Computed values

Ta2Au (Fmmm), zirconium substituting for tantalum, Zr doping level: 12.5% by r²SCAN → lattice parameter a 3.739 angstrom, lattice parameter b 4.311 angstrom, c-axis lattice parameter 13.32 angstrom, average distance from the impurity site to the 12 nearest atoms 2.963 angstrom, change in cell volume per atom 1.903 %